Computed values

## Ag₂BaSiS₄ (I222, #23)
QSGW results
theoretical band gap: 2.76 eV
expt.: Ag2BaSiS4 (tetragonal, I-42m): band gap 2.2 eV

## LiNbO₂ (lithium niobite) (P6₃/mmc, #194)
HSE06 with spin-orbit coupling results
theoretical band gap: 2.34 eV

## BeHgS₂ (I4̄2d, #122)
DFT-r2SCAN results
theoretical band gap: 1.89 eV

## SnCrS₃ (R3̄, #148)
DFT-HSE06 results
theoretical band gap: 0.93 eV